ordered Mg$_{0.5}$Zn$_{0.5}$BeTe$_2$ (space group P2$_1$)
functional: a search for surface states (r2SCAN)
remark: may differ on a face or cut of like energy
calculated band gap narrowing due to unoccupied surface states: 0.00 eV
calculated in-gap extent of occupied surface states above the bulk VBM: 0.00 eV
calculated energy range of the band gap covered by surface states: 0.00 eV